Simulation summary

formula  case  functional  remark  ¹⁷O quadrupole coupling C_Q (eQV_zz/h) [MHz]
non-crystalline InGaZnO4 formed by cooling at 270 kelvin per picosecond  O atom (bonded to 2 In, 1 Ga and 1 Zn at 1.89 to 2.24 Å), non-defective cell, melt-quench realization 8  r2SCAN with semicore states  such values missed their lab check; a learned potential made the glass  -3.18